r2SCAN+rVV10 run on MgF2 (Pnma) finished: B0 = 44 GPa [experiment: bulk modulus 163 GPa (PbCl2 type)]
r²SCAN run on TaNi4Pb (P4/nmm) finished: B0 = 81 GPa